Computed values

[DFT (PBEsol)] hexagonal RbVBr3 (P63/mmc, #194), (10-10) face, 6.3 Å film: ionization potential = 2.6 eV